transition-state theory on ωB97M-V//r²SCAN+rVV10 predicts that the reaction Cl* + H* → HCl(g) (recombinative desorption; both atoms leave one Si atom) with both atoms from the first of two neighbouring top atoms that aren't dimerised (SiH-Cl and SiH-H) on hydrogen-passivated (2×1) reconstruction of the silicon (001) surface, outside the reaction site (lateral cell area of 2.36 nm²) (remark: r2SCAN+rVV10 missed its lab check on barriers) has a log10 of the rate constant of crossing the barrier in s⁻¹ (400 °C) of -7.7, a log10 of the rate constant of crossing the barrier in s⁻¹ (600 °C) of -2.8, a log10 of the rate constant of crossing the barrier in s⁻¹ (800 °C) of 0.4 and a log10 of the rate constant of crossing the barrier in s⁻¹ (1000 °C) of 2.5.
transition-state theory on rev-vdW-DF2//r²SCAN+rVV10 predicts that the reaction O-H* + MoO2Cl2 → O-MoO2Cl* + HCl (first ligand exchange) on Si0.5Ge0.5(100), with OH on each dimer's Si and H on its Ge, on alternate sides of the row (1.22 nm² cell) (remark: r2SCAN+rVV10 missed its lab check on barriers; one random arrangement of the alloy) has a log10 of the rate constant of crossing the barrier in s⁻¹ (from the adsorbed state, 300 °C) of 8.7 and a log10 of the rate constant of crossing the barrier in s⁻¹ (from the adsorbed state, 400 °C) of 9.3.
transition-state theory on ωB97M-V//r²SCAN+rVV10 with a CCSD(T) cluster correction predicts that the reaction O-SiMe2(NMe2)* + H2O2 → O-SiMe2(OOH)* + HNMe2 (co-reactant's ligand exchange; following O-H* + SiMe2(NMe2)2 → O-SiMe2(NMe2)* + HNMe2; the grafted Si is bonded to one O of the surface) on α-cristobalite SiO₂(101) terminated by 4.9 non-geminal single silanol groups per nm² (lateral cell area of 1.63 nm²) (remark: r2SCAN+rVV10 missed its lab check on barriers; a higher saddle may lie on the way; a lower path may exist) has a log10 of the rate constant of crossing the barrier in s⁻¹ (from the adsorbed state, 100 °C) of 0.3, a log10 of the rate constant of crossing the barrier in s⁻¹ (from the adsorbed state, 200 °C) of 2.8, a log10 of the rate constant of crossing the barrier in s⁻¹ (from the adsorbed state, 300 °C) of 4.5 and a log10 of the rate constant of crossing the barrier in s⁻¹ (from the adsorbed state, 400 °C) of 5.7.
transition-state theory on RPBE//r²SCAN+rVV10 predicts that the reaction CH3* + H* → CH4(g) (recombinative desorption) at two neighbouring top atoms (Ga-CH3 and Ga-H) on Al₀.₂₅Ga₀.₇₅N(0001) with co-adsorbed H on surrounding sites (θ(H) = 3/4, in-plane cell area 1.04 nm²) (remark: r2SCAN+rVV10 missed its lab check on barriers; one random arrangement of the alloy) has a log10 of the rate constant of crossing the barrier in s⁻¹ (700 °C) of 1.1, a log10 of the rate constant of crossing the barrier in s⁻¹ (900 °C) of 3.1 and a log10 of the rate constant of crossing the barrier in s⁻¹ (1100 °C) of 4.6.
transition-state theory on RPBE//r²SCAN+rVV10 predicts that the etch step *RuO3 + *Cl → RuO3Cl(g) (the Ru is an adatom, and takes Cl from the terrace) on Ru(0001) with 1.0×10¹⁴ Cl/cm² on its terrace (A = 1.01 nm² per surface cell) (remark: not checked against measurements; a higher saddle may lie on the way; a lower path may exist; a structure isn't fully relaxed; the products lie above the transition state) has a log10 of the rate constant of crossing the barrier in s⁻¹ (25 °C) of -6.9, a log10 of the rate constant of crossing the barrier in s⁻¹ (250 °C) of 1.8 and a log10 of the rate constant of crossing the barrier in s⁻¹ (600 °C) of 6.5.
transition-state theory on rev-vdW-DF2//r²SCAN+rVV10 gives the reaction N-H* + Hf(OtBu)4 → N-Hf(OtBu)3* + tBuOH (first ligand exchange) on β-Si₃N₄(0001) with mixed NH₂ (6.0 per nm²) and NH (6.0 per nm²) termination (lateral cell area of 1.50 nm²) (remark: r2SCAN+rVV10 missed its lab check on barriers) a log10 of the rate constant of crossing the barrier in s⁻¹ (from the adsorbed state, 100 °C) of 1.0, a log10 of the rate constant of crossing the barrier in s⁻¹ (from the adsorbed state, 200 °C) of 3.4, a log10 of the rate constant of crossing the barrier in s⁻¹ (from the adsorbed state, 300 °C) of 5.1 and a log10 of the rate constant of crossing the barrier in s⁻¹ (from the adsorbed state, 400 °C) of 6.2.
transition-state theory on RPBE//r²SCAN+rVV10 predicts that the reaction C2H5* → H* + C2H4(g) (β-hydride elimination; the group's β H atom goes to the C atom that bore the alkyl) at two neighbouring atoms of a step's edge (C-C2H5 and C-H) on otherwise H-terminated 4H-SiC(0001) with bilayer steps (lateral cell area of 2.62 nm²) (remark: not checked against measurements; a lower path may exist) has a log10 of the rate constant of crossing the barrier in s⁻¹ (1100 °C) of 3.3, a log10 of the rate constant of crossing the barrier in s⁻¹ (1350 °C) of 5.1 and a log10 of the rate constant of crossing the barrier in s⁻¹ (1600 °C) of 6.4.
transition-state theory on rev-vdW-DF2//r²SCAN+rVV10 gives the reaction O-H* + GaEt3 → O-GaEt2* + C2H6 (first ligand exchange) on hydroxylated monoclinic HfO2(-111), with 2.3 terminal OH and 2.3 bridging OH per nm² (1.31 nm² cell) (remark: r2SCAN+rVV10 missed its lab check on barriers; a higher saddle may lie on the way; other bonds change too) a log10 of the rate constant of crossing the barrier in s⁻¹ (from the adsorbed state, 100 °C) of 4.7, a log10 of the rate constant of crossing the barrier in s⁻¹ (from the adsorbed state, 200 °C) of 6.4, a log10 of the rate constant of crossing the barrier in s⁻¹ (from the adsorbed state, 300 °C) of 7.5 and a log10 of the rate constant of crossing the barrier in s⁻¹ (from the adsorbed state, 400 °C) of 8.2.